HSE06 predicts that monoclinic Ti₂V₃Si₄ (space group P2₁/c) has a near-Fermi-level density of states (DOS, window half-width ≈ 0.4 eV) of 0.360 states/eV per atom. PBEsol+SOC predicts that trigonal Co₃Pd₂ (space group P3m1) has a near-Fermi-level density of states (DOS, window half-width ≈ 0.4 eV) of 1.058 states/eV per atom, a largest atomic spin magnetic moment of 1.932 μ_B and a maximum magnitude of the site-projected orbital moment of 0.101 μ_B. r2SCAN+SOC gives tetragonal Nb₈TaIr₂₃ (space group P4/mmm) a near-Fermi-level density of states (DOS, window half-width ≈ 0.4 eV) of 0.437 states/eV per atom. HSE12s predicts that a lanthanum atom occupying an yttrium lattice site (La_Y) in rhombohedral Y₂Rh₃Ge (space group R-3m) (substitution level 1/8) has a near-Fermi-level density of states (DOS, window half-width ≈ 0.4 eV) of 0.397 states/eV per atom. PBEsol gives a platinum atom occupying a nickel lattice site (Pt_Ni) (6-fold site) in monoclinic CoPdNi₂Si₄ (space group Pm) (x_Pt = 12.5%) a near-Fermi-level density of states (DOS, window half-width ≈ 0.4 eV) of 0.270 states/eV per atom. r2SCAN predicts that neutral zirconium on the palladium site (Zr_Pd) (site 5 of 5) in tetragonal ZrPd₁₄Au (space group P4/mmm) (32 atoms/cell) has a near-Fermi-level density of states (DOS, window half-width ≈ 0.4 eV) of 0.800 states/eV per atom. r2SCAN+SOC predicts that tetragonal MgAgZn₂ (space group I4/mmm) has a near-Fermi-level density of states (DOS, window half-width ≈ 0.4 eV) of 0.251 states/eV per atom. r2SCAN+rVV10 gives the neutral oxygen interstitial (Oᵢ) in tetragonal MgYPd₅P₂ (space group P4/mmm) (36 atoms/cell) a near-Fermi-level density of states (DOS, window half-width ≈ 0.4 eV) of 0.267 states/eV per atom. HSE06 predicts that a tungsten atom occupying a titanium lattice site (W_Ti) in rhombohedral TiMo₂Si₂C₅ (space group R3m) (substitution level 1/4) has a near-Fermi-level density of states (DOS, window half-width ≈ 0.4 eV) of 0.258 states/eV per atom. HSE06 predicts that a tantalum atom occupying a germanium lattice site (Ta_Ge) in hexagonal Ni₂Ge (space group P6₃/mmc) (x_Ta = 25%) has a near-Fermi-level density of states (DOS, window half-width ≈ 0.4 eV) of 0.422 states/eV per atom. r2SCAN+SOC predicts that an indium atom occupying a palladium lattice site (In_Pd) in tetragonal CaPdAl₆ (space group P4/mmm) (substitution level 1/4) has a near-Fermi-level density of states (DOS, window half-width ≈ 0.4 eV) of 0.236 states/eV per atom. LAK predicts that TiWGe2Si2 (space group F222) has a near-Fermi-level density of states (DOS, window half-width ≈ 0.4 eV) of 0.297 states/eV per atom.